{"compound": "Cs2RbCoC6N6", "space_group": "No. 14", "method": "r²SCAN", "C 2p orbital occupancy per atom": 2.5, "carbon 2p band centre (filled states only, valence band top at zero) [eV]": -2.66, "N 2p orbital occupancy per atom": 3.7, "nitrogen 2p band centre (filled states only, valence band top at zero) [eV]": -1.85}
{"compound": "C5H2N4", "space_group": "Pca21", "method": "r2SCAN+rVV10", "K/G": 2.48, "P-wave velocity VP [km s⁻¹]": 4.40, "S-wave velocity VS [km s⁻¹]": 2.25, "average sound velocity [km s⁻¹]": 2.52, "θ_Debye [K]": 331, "amorphous limit of the lattice thermal conductivity [W/(m K)]": 0.96}
{"compound": "K2DyBiS4", "space_group": "P2/m", "method": "r2SCAN+rVV10", "VB1–VB2 splitting [eV]": 0.51}
{"compound": "Sn3WP6O24", "space_group": "No. 146", "method": "r²SCAN", "slope of Eg versus pressure [meV/GPa]": -1.9, "calculated ∂Eg/∂(ln V) [eV]": 0.11, "calculated dE_g^dir/d ln V [eV]": -0.29, "B [GPa]": 57.8}
{"compound": "AlLi2Br5", "space_group": "No. 58", "method": "r2SCAN+rVV10", "energy above the convex hull [meV per atom]": 54, "cohesive energy [eV atom⁻¹]": 3.26, "ρ_calc [g/cc]": 3.10}
{"compound": "CsRb3H4", "space_group": "I4/mmm", "method": "r2SCAN+rVV10", "E_form [eV atom⁻¹]": -0.28}
{"compound": "Ag2Mg3Y2", "space_group": "No. 12", "method": "r²SCAN", "real permittivity ε′ at 633 nm": -9.4, "imaginary part of the dielectric function at 633 nm": 11}
{"compound": "ZnFeP2O8", "space_group": "No. 11", "method": "r2SCAN+U", "O 2p orbital occupancy per atom": 5.0, "barycentre of the filled part of the O 2p band referenced to the Fermi energy [eV]": -3.02}
{"compound": "In3AgTi12", "space_group": "No. 123", "method": "r²SCAN", "volume [Å³ per atom]": 18.4}
{"compound": "Ca2Pt3Au4", "space_group": "Fmmm", "method": "r²SCAN", "intraband plasma frequency [eV]": 4.19, "rms Fermi velocity ⟨v_F²⟩^(1/2) [×10⁵ m/s]": 6.64, "ρλ [×10⁻¹⁶ Ω m²]": 19.1, "minimum unscreened plasma frequency [eV]": 3.94, "maximum plasma frequency [eV]": 4.48, "ρλ product along the best axis [×10⁻¹⁶ Ω m²]": 15.6}
{"compound": "ZnAgCa2F8", "space_group": "No. 2", "method": "r²SCAN", "elastic stiffness constant C44 [GPa]": 32.0, "elastic stiffness constant C55 [GPa]": 47.7, "elastic stiffness constant C66 [GPa]": 31.0, "elastic stiffness constant C14 [GPa]": -1.3, "elastic stiffness constant C15 [GPa]": -3.0, "elastic stiffness constant C16 [GPa]": -5.9}
{"compound": "CsRbCoCl4", "space_group": "P21/m", "method": "r2SCAN+U+rVV10 shifted to the HSE06 gap", "photon energy hν at the 1 per micron onset of direct absorption [eV]": 4.71, "calculated absorption onset relative to the band gap [eV]": 0.04, "photon energy hν at the 10 per micron onset of direct absorption [eV]": 4.89, "absorption coefficient at 589 nm from direct transitions [per μm]": 0.00, "ideal solar cell efficiency for a 0.5 μm thick absorber with direct absorption only [%]": 0.0}
{"compound": "TaRu3Ca2Ba6O18", "space_group": "No. 8", "method": "r²SCAN", "net magnetic moment μ [μ_B/atom]": 0.00}
{"compound": "Cd3MnTe4", "space_group": "Pmm2", "method": "r2SCAN+rVV10", "largest on-site spin moment (sphere-integrated) [Bohr magnetons]": 4.36}
{"compound": "KHgC2N2I", "space_group": "No. 63", "method": "r2SCAN+rVV10", "me* along c [m0]": 0.44, "effective electron mass in the a direction [m0]": 0.69, "effective electron mass in the b direction [m0]": 40}
{"compound": "IrAgLi2F8", "space_group": "No. 65", "method": "r²SCAN", "energy above the convex hull [meV per atom]": 26, "cohesive energy [eV atom⁻¹]": 3.79, "ρ_calc [g/cc]": 5.33, "formation energy E_f calculated with spin–orbit coupling (SOC) [eV atom⁻¹]": -2.121}